Simulation summary

gray As [R-3m] by DFT (PBEsol) => electronic density of states near the Fermi level (within about 0.4 eV) 0.144 states/eV per atom
BiInSe3 [C2/m], sheet, 1 layer by DFT-LDA => electron affinity χ 5.29 eV